amorphous In-Ga-Zn oxide (In:Ga:Zn = 1:3:2), Zn atom (bonded to 4 O; 2.43 Å from the defect) at interstitial H (charge -1; as a hydroxyl; nearest metals Zn at 2.4 Å, Ga at 2.4 Å, In at 2.7 Å, Zn at 2.8 Å and Zn at 2.8 Å) | r2SCAN (remark: not checked against measurements; a learned potential made the glass; metals trap two of the electrons, and in HSE06 such forms are almost never as stable as charge +1; without the cell's charged background, about 0.2 eV higher per unit of positive charge; with the core hole its sign may differ) | initial-state Zn 1s core-level binding energy shift relative to the Zn average in the defect-free film: 0.31 eV | defect-induced initial-state shift in the Zn 1s binding energy of the same atom: 0.12 eV
In-Ga-Zn oxide (amorphous, 1:4:1 metal atomic ratio), Zn atom (bonded to 4 O; 2.55 Å from the defect) at interstitial H (charge -1; as a hydroxyl; nearest metals Zn at 2.4 Å, Ga at 2.5 Å, Zn at 2.6 Å, Ga at 2.6 Å and In at 3.1 Å) | r2SCAN (remark: not checked against measurements; a learned potential made the glass; metals trap two of the electrons, and in HSE06 such forms are almost never as stable as charge +1; includes a lasting rearrangement of the glass; without the cell's charged background, about 0.2 eV higher per unit of positive charge; with the core hole its sign may differ) | initial-state Zn 1s core-level binding energy shift relative to the Zn average in the defect-free film: 0.24 eV | defect-induced initial-state shift in the Zn 1s binding energy of the same atom: -0.09 eV
amorphous Ga-Zn-O with Ga:Zn = 2:1, Zn atom (bonded to 4 O; 3.15 Å from the defect) at interstitial H (charge +1; as a hydroxyl; nearest metals Ga at 2.4 Å, Ga at 2.6 Å, Zn at 2.6 Å, Ga at 2.6 Å and Zn at 3.2 Å) | r2SCAN (remark: not checked against measurements; a learned potential made the glass; without the cell's charged background, about 0.2 eV higher per unit of positive charge; with the core hole its sign may differ) | initial-state Zn 1s core-level binding energy shift relative to the Zn average in the defect-free film: 0.00 eV | defect-induced initial-state shift in the Zn 1s binding energy of the same atom: 0.10 eV
amorphous Ga-Zn-O with Ga:Zn = 1:2, Zn atom (bonded to 4 O; 3.54 Å from the defect) at interstitial H (charge -1; as H on metal; nearest metals Zn at 1.6 Å, Zn at 1.8 Å, Ga at 3.2 Å, Ga at 3.4 Å and Zn at 3.5 Å) | r2SCAN (remark: not checked against measurements; a learned potential made the glass; usually not the lowest form at this charge; includes a lasting rearrangement of the glass; without the cell's charged background, about 0.2 eV higher per unit of positive charge; with the core hole its sign may differ) | initial-state Zn 1s core-level binding energy shift relative to the Zn average in the defect-free film: -0.17 eV | defect-induced initial-state shift in the Zn 1s binding energy of the same atom: -0.17 eV
amorphous In-Zn oxide (In:Zn = 1:5), Zn atom (bonded to 4 O; 3.78 Å from the defect) at interstitial H (charge -1; as a hydroxyl; nearest metals Zn at 2.3 Å, Zn at 2.5 Å, Zn at 2.5 Å, Zn at 2.5 Å and In at 2.8 Å) | r2SCAN (remark: not checked against measurements; a learned potential made the glass; it may ionize in a larger cell; metals trap two of the electrons, and in HSE06 such forms are almost never as stable as charge +1; includes a lasting rearrangement of the glass; without the cell's charged background, about 0.2 eV higher per unit of positive charge; with the core hole its sign may differ) | initial-state Zn 1s core-level binding energy shift relative to the Zn average in the defect-free film: -0.07 eV | defect-induced initial-state shift in the Zn 1s binding energy of the same atom: 0.24 eV
In-Ga-Zn oxide (amorphous, 1:1:4 metal atomic ratio), Zn atom (bonded to 4 O; 2.85 Å from the defect) at interstitial H (charge -1; as a hydroxyl; nearest metals Ga at 2.5 Å, Zn at 2.6 Å, Zn at 2.6 Å, Zn at 2.9 Å and Ga at 2.9 Å) | r2SCAN (remark: not checked against measurements; a learned potential made the glass; it may ionize in a larger cell; metals trap two of the electrons, and in HSE06 such forms are almost never as stable as charge +1; without the cell's charged background, about 0.2 eV higher per unit of positive charge; with the core hole its sign may differ) | initial-state Zn 1s core-level binding energy shift relative to the Zn average in the defect-free film: -0.52 eV | defect-induced initial-state shift in the Zn 1s binding energy of the same atom: -0.05 eV
amorphous In-Zn-O with In:Zn = 1:3, Zn atom (bonded to 3 O and 1 H; to 4 O without the defect; 1.93 Å from the defect) at an O vacancy holding two H (charge 0; as two H on metals; the missing O was bonded to 1 In and 3 Zn; nearest metals In at 2.0 Å, Zn at 2.1 Å, Zn at 2.1 Å, Zn at 2.3 Å and In at 3.3 Å) | r2SCAN (remark: not checked against measurements; a learned potential made the glass; with the core hole its sign may differ) | initial-state Zn 1s core-level binding energy shift relative to the Zn average in the defect-free film: 0.51 eV | defect-induced initial-state shift in the Zn 1s binding energy of the same atom: 0.67 eV
amorphous InGaZnO₄ quenched at 3 K/ps, Zn atom (with a share of the trapped electrons; neighbours O at 2.01, 2.07 and 2.07 Å; nearest metal Ga at 2.40 Å; 1.41 Å from the defect) at an O vacancy with one H 3.6 Å away (charge -1; as H on metal; the missing O was bonded to 2 In and 1 Zn; the metals nearest to the vacant site are Zn at 1.4 Å, Ga at 1.5 Å, In at 2.4 Å, Zn at 2.9 Å and Zn at 3.5 Å) | r2SCAN (remark: not checked against measurements; a learned potential made the glass; metals trap two of the electrons, and in HSE06 such forms are almost never as stable as charge +1; without the cell's charged background, about 0.2 eV higher per unit of positive charge; with the core hole its sign may differ) | initial-state Zn 1s core-level binding energy shift relative to the Zn average in the defect-free film: 0.53 eV | defect-induced initial-state shift in the Zn 1s binding energy of the same atom: 0.44 eV
amorphous Ga-Zn-O with Ga:Zn = 5:1, Zn atom (bonded to 4 O; 2.91 Å from the defect) at interstitial H (charge -1; as a hydroxyl; nearest metals Zn at 2.5 Å, Ga at 2.5 Å, Ga at 2.6 Å, Ga at 2.6 Å and Ga at 2.8 Å) | r2SCAN (remark: not checked against measurements; a learned potential made the glass; metals trap two of the electrons; without the cell's charged background, about 0.2 eV higher per unit of positive charge; with the core hole its sign may differ) | initial-state Zn 1s core-level binding energy shift relative to the Zn average in the defect-free film: 0.57 eV | defect-induced initial-state shift in the Zn 1s binding energy of the same atom: 0.70 eV
amorphous Ga-Zn oxide (Ga:Zn = 1:5), Zn atom (bonded to 4 O; 3.39 Å from the defect) at interstitial H (charge -1; as H on metal; nearest metals Zn at 1.6 Å, Zn at 1.7 Å, Ga at 3.3 Å, Zn at 3.4 Å and Zn at 3.5 Å) | r2SCAN (remark: not checked against measurements; a learned potential made the glass; usually not the lowest form at this charge; includes a lasting rearrangement of the glass; without the cell's charged background, about 0.2 eV higher per unit of positive charge; with the core hole its sign may differ) | initial-state Zn 1s core-level binding energy shift relative to the Zn average in the defect-free film: -0.26 eV | defect-induced initial-state shift in the Zn 1s binding energy of the same atom: 0.08 eV
In-Ga-Zn oxide (amorphous, 1:3:6 metal atomic ratio), Zn atom (bonded to 2 O and 1 H; to 3 O without the defect; 1.48 Å from the defect) at an O vacancy holding one H (charge -1; as H on metal; the missing O was bonded to 1 Ga and 3 Zn; nearest metals Zn at 1.5 Å, Ga at 1.7 Å, Zn at 2.0 Å, Zn at 2.3 Å and Ga at 3.5 Å) | r2SCAN (remark: not checked against measurements; a learned potential made the glass; metals trap two of the electrons, and in HSE06 such forms are almost never as stable as charge +1; without the cell's charged background, about 0.2 eV higher per unit of positive charge; with the core hole its sign may differ) | initial-state Zn 1s core-level binding energy shift relative to the Zn average in the defect-free film: 0.84 eV | defect-induced initial-state shift in the Zn 1s binding energy of the same atom: 0.18 eV
In-Ga-Zn oxide (amorphous, 1:2:1 metal atomic ratio), Zn atom (with a share of the trapped electrons; neighbours O at 1.94, 2.01 and 2.02 Å; nearest metal Ga at 2.44 Å; 1.58 Å from the defect) at an O vacancy holding one H (charge -1; as H on metal; the missing O was bonded to 2 In and 1 Ga; nearest metals Zn at 1.6 Å, Ga at 1.7 Å, In at 2.3 Å, In at 2.5 Å and In at 3.7 Å) | r2SCAN (remark: not checked against measurements; a learned potential made the glass; metals trap two of the electrons, and in HSE06 such forms are almost never as stable as charge +1; without the cell's charged background, about 0.2 eV higher per unit of positive charge; with the core hole its sign may differ) | initial-state Zn 1s core-level binding energy shift relative to the Zn average in the defect-free film: 0.35 eV | defect-induced initial-state shift in the Zn 1s binding energy of the same atom: 0.41 eV
amorphous In-Ga-Zn oxide (In:Ga:Zn = 2:3:1), Zn atom (bonded to 5 O; to 4 O without the defect; 2.58 Å from the defect) at an O vacancy (charge +2; the missing O was bonded to 2 In, 1 Ga and 1 Zn; nearest metals In at 2.1 Å, Ga at 2.2 Å, In at 2.3 Å, Zn at 2.6 Å and In at 3.2 Å) | r2SCAN (remark: not checked against measurements; a learned potential made the glass; without the cell's charged background, about 0.2 eV higher per unit of positive charge; with the core hole its sign may differ) | initial-state Zn 1s core-level binding energy shift relative to the Zn average in the defect-free film: 0.14 eV | defect-induced initial-state shift in the Zn 1s binding energy of the same atom: 0.32 eV
amorphous Ga-Zn-O with Ga:Zn = 1:1, Zn atom (bonded to 3 O and 1 H; to 4 O without the defect; 1.84 Å from the defect) at an O vacancy holding one H (charge +1; as H on metal; the missing O was bonded to 2 Ga and 1 Zn; nearest metals Ga at 1.8 Å, Zn at 2.0 Å, Ga at 3.1 Å, Ga at 3.5 Å and Zn at 3.6 Å) | r2SCAN (remark: not checked against measurements; a learned potential made the glass; without the cell's charged background, about 0.2 eV higher per unit of positive charge; with the core hole its sign may differ) | initial-state Zn 1s core-level binding energy shift relative to the Zn average in the defect-free film: 0.77 eV | defect-induced initial-state shift in the Zn 1s binding energy of the same atom: 0.82 eV
amorphous In-Zn-O with In:Zn = 1:2, Zn atom (neighbours O at 1.99, 2.00 and 2.00 Å; H at 1.74 Å; nearest metal Zn at 2.91 Å; 1.74 Å from the defect) at an O vacancy holding one H (charge +1; as H on metal; the missing O was bonded to 2 In and 2 Zn; nearest metals Zn at 1.9 Å, In at 2.1 Å, In at 2.2 Å, Zn at 2.7 Å and Zn at 3.4 Å) | r2SCAN (remark: not checked against measurements; a learned potential made the glass; includes a lasting rearrangement of the glass; without the cell's charged background, about 0.2 eV higher per unit of positive charge; with the core hole its sign may differ) | initial-state Zn 1s core-level binding energy shift relative to the Zn average in the defect-free film: 0.43 eV | defect-induced initial-state shift in the Zn 1s binding energy of the same atom: 0.36 eV
amorphous In-Ga-Zn oxide (In:Ga:Zn = 2:1:3), Zn atom (bonded to 4 O; 2.32 Å from the defect) at interstitial H (charge -1; as a hydroxyl; nearest metals Zn at 2.3 Å, In at 2.5 Å, Zn at 2.6 Å, In at 2.8 Å and In at 2.8 Å) | r2SCAN (remark: not checked against measurements; a learned potential made the glass; it may ionize in a larger cell; metals trap two of the electrons, and in HSE06 such forms are almost never as stable as charge +1; without the cell's charged background, about 0.2 eV higher per unit of positive charge; with the core hole its sign may differ) | initial-state Zn 1s core-level binding energy shift relative to the Zn average in the defect-free film: 0.39 eV | defect-induced initial-state shift in the Zn 1s binding energy of the same atom: 0.13 eV
amorphous In-Ga-Zn oxide (In:Ga:Zn = 2:1:1), Zn atom (bonded to 5 O; to 4 O without the defect; 3.43 Å from the defect) at an O vacancy with one H 2.2 Å away (charge -1; as H on metal; the missing O was bonded to 1 In and 2 Ga; the metals nearest to the vacant site are Ga at 1.0 Å, Ga at 1.8 Å, In at 2.7 Å, In at 3.0 Å and Zn at 3.4 Å) | r2SCAN (remark: not checked against measurements; a learned potential made the glass; metals trap two of the electrons, and in HSE06 such forms are almost never as stable as charge +1; without the cell's charged background, about 0.2 eV higher per unit of positive charge; with the core hole its sign may differ) | initial-state Zn 1s core-level binding energy shift relative to the Zn average in the defect-free film: -0.06 eV | defect-induced initial-state shift in the Zn 1s binding energy of the same atom: 0.20 eV
In-Ga-Zn oxide (amorphous, 5:1:3 metal atomic ratio), Zn atom (bonded to 4 O; to 5 O without the defect; 2.23 Å from the defect) at an O vacancy holding two H (charge +2; as one H on metal and a hydroxyl; the missing O was bonded to 2 In, 1 Ga and 1 Zn; nearest metals In at 2.2 Å, Zn at 2.2 Å, In at 2.3 Å, Ga at 2.3 Å and In at 3.4 Å) | r2SCAN (remark: not checked against measurements; a learned potential made the glass; without the cell's charged background, about 0.2 eV higher per unit of positive charge; with the core hole its sign may differ) | initial-state Zn 1s core-level binding energy shift relative to the Zn average in the defect-free film: 0.67 eV | defect-induced initial-state shift in the Zn 1s binding energy of the same atom: 0.66 eV
amorphous In-Ga-Zn oxide (In:Ga:Zn = 5:1:6), Zn atom (bonded to 4 O; 3.52 Å from the defect) at interstitial H (charge +1; as a hydroxyl; nearest metals Zn at 2.4 Å, Ga at 2.5 Å, In at 2.7 Å, In at 2.7 Å and In at 3.0 Å) | r2SCAN (remark: not checked against measurements; a learned potential made the glass; includes a lasting rearrangement of the glass; without the cell's charged background, about 0.2 eV higher per unit of positive charge; with the core hole its sign may differ) | initial-state Zn 1s core-level binding energy shift relative to the Zn average in the defect-free film: 0.13 eV | defect-induced initial-state shift in the Zn 1s binding energy of the same atom: 0.00 eV
amorphous In-Zn oxide (In:Zn = 1:1), Zn atom (neighbours O at 1.89, 2.00, 2.00 and 2.03 Å; nearest metal In at 3.01 Å; 2.49 Å from the defect) at interstitial H (charge +1; as a hydroxyl; nearest metals Zn at 2.5 Å, Zn at 2.5 Å, In at 2.7 Å, In at 3.0 Å and In at 3.0 Å) | r2SCAN (remark: not checked against measurements; a learned potential made the glass; without the cell's charged background, about 0.2 eV higher per unit of positive charge; with the core hole its sign may differ) | initial-state Zn 1s core-level binding energy shift relative to the Zn average in the defect-free film: 0.11 eV | defect-induced initial-state shift in the Zn 1s binding energy of the same atom: 0.40 eV